When Co4V3HfSi4 (Pm) is calculated with r2SCAN, the DOS near EF (about ±0.4 eV) is 0.681 states/eV per atom.

We ran TM on Pd4Co (I4/m) (FM) and found that its DOS near EF (about ±0.4 eV) is 1.108 states/eV per atom, its DOS spin polarization near EF is -34.54 % and its largest atomic spin magnetic moment is 2.164 Bohr magnetons.

We ran HSE06 on Sn5SiGe6 (P3m1) (-1% biaxial strain in the (0001) plane) and found that its DOS near EF (about ±0.4 eV) is 0.031 states/eV per atom.

We ran r2SCAN on NbBi6O12 (R-3) and found that its DOS near EF (about ±0.4 eV) is 0.407 states/eV per atom.

When SnPt3Te8 (P-3m1) is calculated with HSE06+D3(BJ), the DOS near EF (about ±0.4 eV) is 0.275 states/eV per atom.

When Mg4Hf4Cu3AgAu4 (P-43m) is calculated with optB88-vdW, the DOS near EF (about ±0.4 eV) is 0.468 states/eV per atom.

When SnCoCuSe4 (Imma) is calculated with PBEsol, the DOS near EF (about ±0.4 eV) is 0.378 states/eV per atom, the Hill-averaged shear modulus GH is 35.59 GPa, the polycrystalline Young's modulus (Hill) is 93.12 GPa, the Poisson's ratio νH in the Hill approximation is 0.308, the isotropic aggregate VP is 4.444 km/s and the isotropic aggregate VS is 2.341 km/s.

When Ni2LaS4 (I4_1/a) (antiferromagnetic order between adjacent (001) planes) is calculated with optB88-vdW, the DOS near EF (about ±0.4 eV) is 0.859 states/eV per atom and the largest atomic spin magnetic moment is 0.218 Bohr magnetons.

When Sc4AsTeSeS (Imma) (100% unlike-species pairs, Imma ordering) is calculated with HSE06, the DOS near EF (about ±0.4 eV) is 0.352 states/eV per atom.

We ran r2SCAN on Sc2HfLa6 (C2/m) (67% unlike-species pairs, C2/m ordering) and found that its DOS near EF (about ±0.4 eV) is 1.242 states/eV per atom.

We ran PBEsol on Fe9PdPt2 (P4/mmm) (uniaxial strain ε = -0.5% along [001]) and found that its DOS near EF (about ±0.4 eV) is 1.188 states/eV per atom, its DOS spin polarization near EF is -37.98 % and its largest atomic spin magnetic moment is 2.662 Bohr magnetons.

When Si7C5Ge2 (R3m) (at 1 GPa) is calculated with r²SCAN+rVV10, the DOS near EF (about ±0.4 eV) is 0.164 states/eV per atom.

We ran LDA on PdNi11Ta2Ca2 (I4/mmm) and found that its DOS near EF (about ±0.4 eV) is 0.909 states/eV per atom.

When CuCoBa2N2 (Pmmm) is calculated with HSE06, the DOS near EF (about ±0.4 eV) is 0.155 states/eV per atom and the largest atomic spin magnetic moment is 1.785 Bohr magnetons.

We ran HSEsol on PtCo2Fe9 (P4/mmm) and found that its DOS near EF (about ±0.4 eV) is 0.309 states/eV per atom, its DOS spin polarization near EF is -29.09 % and its largest atomic spin magnetic moment is 3.153 Bohr magnetons.

When PdV2 (Fmmm) is calculated with r²SCAN+rVV10, the DOS near EF (about ±0.4 eV) is 1.003 states/eV per atom.